SnMgCu2Se4 in I-42m, No. 121
functional: HISS
calculated smallest direct gap: 1.374 eV

MgZn3S3Te in Pmn21
functional: MACE-MPA-0 (machine-learned potential)
shear modulus (Hill average): 24.25 GPa
Young's modulus (Hill average): 63.76 GPa
Poisson's ratio (Hill average): 0.314
longitudinal speed of sound in a polycrystal: 4.739 km/s
transverse speed of sound in a polycrystal: 2.466 km/s
elastic Debye temperature: 288.4 K